r²SCAN on r²SCAN+rVV10 geometries run on m-ZrO2 (-111) slab in vacuum (P21/c, 6 cation layers), 2 × H2O on each surface, 2 La replacing Zr with 1 O vacancy per 44 Å², dopants in the midplane layers (remark: not checked against measurements) finished: La solution energy with hexagonal La2O3 as reactant and monoclinic ZrO2 as product = 0.910 eV per La
r²SCAN run on wurtzite gallium mononitride, Fe_Ga–Mg_Ga pair, q = -1, point group Cs finished: average distance between the defect Mg atom and 4 neighboring N atoms = 2.034 angstrom, total spin magnetic moment = 5 Bohr magnetons
r²SCAN+rVV10 run on SnF4(001), top Sn atom (originally bonded to 6 F) carrying 4 HCOO (the surface has 4 F fewer), 1.65 nm² cell (remark: a state may be metastable) finished: q_Bader(Sn) = 2.64 e, summed ligand Bader charge = -2.28 e, displacement of the Sn atom toward the vacuum = 1.41 angstrom, minimum Sn-surface bond length = 2.06 angstrom, number of bonds still linking the Sn atom to the surface = 2
r²SCAN-D4/SMD//B3LYP-D4 with no outer waters run on the aqueous conversion of [HfCl3(H2O)4]⁺ (pentagonal bipyramidal, singlet) to [HfCl3(H2O)5]⁺ (dodecahedral, singlet), balanced by liquid water (remark: not checked against measurements) finished: ΔG⦵ at 25 °C = 16.7 kJ/mol
G0W0@ωB97X-D3(BJ)//ωB97X-D3(BJ) run on gaseous InCl2(NMe2), name: dichloro(dimethylamido)indium (remark: not checked against measurements) finished: BE of occupied level 14 (levels counted from the highest, degeneracies grouped) = 23.2 eV, BE of occupied level 15 (levels counted from the highest, degeneracies grouped) = 24.0 eV, BE of occupied level 16 (levels counted from the highest, degeneracies grouped) = 24.3 eV, BE of occupied level 17 (levels counted from the highest, degeneracies grouped) = 25.6 eV, BE of occupied level 18 (levels counted from the highest, degeneracies grouped) = 26.0 eV, BE of occupied level 19 (levels counted from the highest, degeneracies grouped) = 26.0 eV
r²SCAN + T-matrix and Boltzmann transport run on IGZO (R3m), Sb_Zn, ordered cell, defect charge +2, 1 unpaired e⁻, free-carrier scattering omitted, isotropic average (remark: this method missed its lab check on dopants that give free carriers; the defect's scattering is probably a little low; leaves out scattering by the defect's spin or reorientation; the real, disordered material conducts heat much less well) finished: concentration of defects at which the phonon thermal conductivity at 300 K falls by 10% = 4.6e+18 per cm³, concentration of defects at which the phonon thermal conductivity at 300 K falls by 50% = 1.1e+20 per cm³
ωB97X-D3(BJ) run on bimolecular gas-phase addition [Ta((CH3)3CN)(N(CH3)2)3] + SiH4 → [Ta((CH3)3CNH)(N(CH3)2)3(SiH3)] finished: entropy change of the reaction at 298 K and 1 bar = -151.5 J/(mol K), ZPE contribution to the enthalpy of reaction = 16.7 kJ/mol
RPBE//rev-vdW-DF2 run on Mo(CO)6 adsorbed on Si-terminated tetragonal MoSi2(112) precovered with 3.6 N(CH3)2 per nm², 1.65 nm² cell (remark: the same calculation in rev-vdW-DF2 missed its lab check on clean surfaces; an adsorbed state may be short-lived; it binds differently on the clean surface) finished: adsorption energy relative to that on the clean surface (positive = destabilized) = -0.72 eV